DFT results

* B32 LiZn, r2SCAN structure: PBEsol + Boltzmann transport with a constant mean free path (remark: the same calculation in r2SCAN missed its lab check) apparent carrier density 1/(e·abs(⟨RH⟩)) at 295 K 12.3 ×10²² cm⁻³, μH/λ at 295 K (mean free path λ in nm) 0.595 cm2/V·s
* Si-O bond breaking by NH₂O⁻(aq) in SiO₂ modeled as a Si(OSiH₃)₃-OH cluster, 3 further explicit waters, etchant at 1 mol/L, associative path: LC-ωPBE-D3(BJ)/SMD//B3LYP-D4 (remark: this method missed its lab check) Gibbs free energy of association of the separated reactants into the reactant complex at 25 °C -21.3 kJ/mol, relative Gibbs energy of TS1 (Si-O formation, 25 °C, separated reactants taken as zero) 31.7 kJ/mol, relative Gibbs energy of intermediate 1 (adduct, 25 °C, separated reactants = 0) -1.8 kJ/mol, relative free energy of TS2 at 25 °C (Si-O bond formation, separated reactants taken as zero) 42.8 kJ/mol, ΔG(separated reactants → adduct Int2) at 25 °C 19.0 kJ/mol, relative Gibbs energy of TS3 (Si-O scission and H transfer, 25 °C, separated reactants = 0) 31.7 kJ/mol
* wurtzite GaN with Sc on 16.7% of the cation sites, (0001) film at +3% biaxial strain, one quasi-random Ga40Sc8N48 cell, lowest unconstrained path found for polarization reversal in 48 formula units: HSE06 on r2SCAN+rVV10 geometries calculated band gap (at the transition state) 2.9 eV
* gaseous Cu(OH), name: hydroxocopper: ωB97X-D3(BJ) Cu–O separation 1.791 Å
* the gas-phase dissociation RuO2(OH) → RuO2 + OH: B2GP-PLYP-D3(BJ)//ωB97X-D3(BJ) (remark: not checked against measurements) dissociation energy at 0 K 3.33 eV
* *CH₂OH → *CHOH + *H over Pt(111): harmonic transition-state theory on r2SCAN+rVV10//rev-vdW-DF2 (remark: the same calculation in rev-vdW-DF2 missed its lab check on barriers) log10 k_fwd (s⁻¹) at 200 °C 8.7, log10 k_fwd (s⁻¹) at 300 °C 9.3, log10 k_fwd (s⁻¹) at 400 °C 9.8, log10 of the reverse reaction rate per site in s⁻¹ at unit coverages and 300 °C 5.5
* low-density amorphous InGaZnO₄ (4.75 g/cm³), O atom (bonded to 1 In and 2 Zn at 1.92 to 2.12 Å), defect-free, quenched sample 6: r2SCAN with semicore states (remark: such values missed their lab check; a learned potential made the glass) ¹⁷O quadrupole coupling C_Q (eQV_zz/h) 4.42 MHz
* free-standing (100) slab of polar orthorhombic (Pca21) HfO₂ with 6 cation layers, polar axis c, with 2 NH3 taken up on each face per 25 Å² cell: one-shot HSE06 on r2SCAN+rVV10 orbitals and geometries (remark: this method missed its lab check; it may have no barrier to the lower form; sensitive to the arrangement of H; only metastable; the k-mesh can miss a band edge) ionization energy from the bulk VBM averaged over both surfaces 5.48 eV
* CHC-covered Mo(321), 1.11 nm² cell: RPBE//rev-vdW-DF2 (remark: the surface itself rearranges; a forced packing, past saturation) mean reaction energy per adsorbate for forming the adlayer from CH₄(g) and H₂(g), at 12.6 nm⁻² 3.56 eV
* surface obtained from the bare (111) face of bixbyite-structured In₂O₃ by exchanging 3.4 O per nm² for 2 F apiece, reaction O(surface) + F2(g) → 2 F(surface) + 1/2 O2(g), 1.78 nm² cell: rev-vdW-DF2//r2SCAN+rVV10 (remark: not checked against measurements; a rebuilt layer, which a real surface needn't reach) average reaction energy from zero to this coverage -4.52 eV
* the gas-phase ligand exchange Ga(CH3)3 + SiH3N(CH3)2 → Ga(N(CH3)2)(CH3)2 + SiH3CH3: ωB97M-V//ωB97X-D3(BJ) (remark: not checked against measurements) H(TS) − H(separated reactants) at 298 K on the singlet (S = 0) surface 48.2 kJ/mol
* oxygen vacancy with 2 incorporated fluorine atoms near the interface of amorphous Al₂O₃ on amorphous InGaZnO₄, 2.4 Å into the amorphous InGaZnO4 from interface 1: DFT-HSE06 (remark: one site in one model; a nearby site is lower; a lower state of another sort isn't counted; a lower structure may be missing; not checked against measurements) reaction energy of passivation with F₂ as the atomic reservoir, EF at midgap of amorphous InGaZnO₄ (negative if exothermic) -5.70 eV, passivation energy by reaction with 2 HF molecules and release of H₂, negative if exothermic, Fermi level at midgap of amorphous InGaZnO₄ 0.11 eV
* alpha-Al₂O₃, Sn_Al, charge 0, spin 1/2, about C3 symmetry, nucleus: Al with 6 O at 1.85 to 2.01 Å, 4.94 Å from the atom with the most spin, mean of 3 alike: DD-PBE0 on HSE06 geometries (remark: this charge is never the stable one) quadrupole coupling constant CQ(²⁷Al) 2.72 MHz, spin-up minus spin-down electron count in the atom's Voronoi cell 0.001 electrons
* vacant Si site near the SiO₂/4H-SiC interface, SiO₂ on both polar faces, 0.7 Å into the 4H-SiC from interface 1, the Si face, (0001), of 4H-SiC against SiO2, at a site bonded to 3 C + 1 O: DFT-HSE06 (remark: one site in one model; this method missed its lab check) isotropic hyperfine constant a_iso for C1̄3 on the atom carrying the most spin, charge state -2 72.4 MHz
* reaction TaCp(CO)4(g) + 3/2 [AlI3]2(g) + 5 H2(g) → Al3Ta(s) + CpH(g) + 4 CO(g) + 9 HI(g): optB88-vdW//rev-vdW-DF2 (remark: this method missed its lab check, putting depositions too far uphill) reaction energy without zero-point or thermal corrections 13.13 eV, free energy change of the reaction at 200 °C, 1 bar of each gas 8.06 eV, free energy change of the reaction at 300 °C, 1 bar of each gas 7.11 eV, free energy change of the reaction at 400 °C, 1 bar of each gas 6.17 eV
* gaseous GaC6H13O3 in the saturated vapor over solid Ga2(C4H7O3)2(Me)4 (C4H7O3 has SMILES COC(=O)C(C)[O-]), molecular crystal, space group P21/c, 2 formula units per primitive cell: r2SCAN-D4//rev-vdW-DF2 (remark: the same calculation in rev-vdW-DF2 missed its lab check on differences between like compounds; melting and decomposition are ignored; this method overstates metal-organics' vapor pressures, on average over tenfold) vapor mole fraction yi at P_sat = 1 Torr 0.032
* Si, Al_Si-Oᵢ pair, in its lowest form at each charge: DFT-r2SCAN lowest eigenvalue of the elastic dipole tensor in charge state +1, with the Fermi level at the VBM (positive for lattice expansion) -8.7 eV, P2 (principal elastic dipole components ordered P1 ≤ P2 ≤ P3, positive = expansive), q = +1, EF = E_VBM 11.1 eV, maximum eigenvalue of the elastic dipole tensor Pij for q = +1 and EF = E_VBM (positive = expansive) 13.6 eV
* rock-salt YS: LAK (remark: not checked against measurements) ρ₀λ product (constant mean free path approximation) 9.99 ×10⁻¹⁶ Ω m²
* Be in place of Al at the 180° domain wall on (10-10) in wurtzite AlN, the zigzag inversion boundary IDB*, charge -1, one defect per 93 Å² of wall, wall moving held flat: r2SCAN+rVV10 (remark: not checked against measurements) total barrier to moving the same area of domain wall with no defect present 3.109 eV
* tetragonal PbTiO₃ with an oxygen vacancy at a 180° domain wall on the (100) plane, with a and b clamped to SrTiO3, charge +2, defect at (0.5, 0.5, 0) of the non-polar parent's cell, one defect per 65 Å² of wall: LDA on r2SCAN+rVV10 geometries (remark: not checked against measurements; the defect partly reverses its neighbours; uncorrected for its images' field, which can attract the wall) defect–domain-wall binding energy (positive = attractive) 0.252 eV, absolute value of the defect energy difference between the two domains 0.001 eV
* amorphous In-Ga-Zn oxide (In:Ga:Zn = 2:1:3), Ga atom (bonded to 5 O; 3.98 Å from the defect) at an O vacancy (charge 0; the missing O was bonded to 2 In and 2 Zn; nearest metals Zn at 1.6 Å, In at 1.7 Å, In at 2.4 Å, Zn at 2.4 Å and Zn at 3.7 Å): HSE06 on r2SCAN geometries (remark: such values missed their lab check; a learned potential made the glass) ⁷¹Ga NMR quadrupolar coupling parameter C_Q -16.1 MHz
* hydroxylated m-ZrO₂(1̄11) at a bridging OH coverage of 4.5 nm⁻², Cl atom (bonded to Mo) of intact adsorbed MoO2Cl2, coverage 0.75 per nm²: HSE06 ΔSCF on r2SCAN+rVV10 geometries (remark: not checked against measurements; a bond of the surface opens) Cl 2p3/2 core-level shift with respect to Mo-bound Cl in gaseous MoO₂Cl₂ -2.77 eV
* reaction Mo((CH3)3CN)(N(CH3)2)* → Mo(N(CH3)2)* + (CH3)3CN* on Si-terminated tetragonal MoSi2(112): r2SCAN+rVV10//rev-vdW-DF2 (remark: the same calculation in rev-vdW-DF2 missed its lab check; an earlier saddle may be higher; the saddle is mainly another motion than the bond's breaking) activation energy from the adsorbed reactant 1.47 eV
* surface reaction cyclo[C(CCH₂)CCHCHCH](ads) → cyclo[C(CCH)CCHCHCH](ads) + H(ads) on NiSi(111) with mixed Ni/Si termination: r2SCAN+rVV10//rev-vdW-DF2 (remark: not checked against measurements) ΔE of reaction with adsorbates at infinite separation -0.34 eV